DFT results

rhodium ditelluride (RhTe2) (Pa-3, no. 205) was studied in PBEsol, where its K0 equals 114 GPa.

Within r2SCAN+rVV10, MoPd7Se16 (R-3, no. 148) is found to have a K0 of 101 GPa.

RhSn (P213) was studied in r2SCAN, where its K0 equals 160 GPa.

Te2Tl3 (P-3m1, no. 164) was studied in r2SCAN, where its K0 equals 24 GPa.

Within r2SCAN+D4, As2Bi2Se3Y2 (P-3m1, no. 164) is found to have a K0 of 38 GPa.

Within r2SCAN, NaCu2S2 (P-3m1) is found to have a K0 of 60 GPa.

InPdSm (P-62m, no. 189) was studied in r2SCAN, where its K0 equals 90 GPa.

Er5Ru19P12 (P-62m) was studied in r2SCAN, where its K0 equals 227 GPa.

MnNa2O4Sn (P2/m, no. 10) was studied in r2SCAN+U, where its K0 equals 104 GPa.

HfOS (P213) was studied in r2SCAN+D4, where its K0 equals 154 GPa.

cubic Sn3Y was studied in r2SCAN+rVV10, where its K0 equals 66 GPa.

NdNiSn (Pnma) was studied in r2SCAN, where its K0 equals 85 GPa.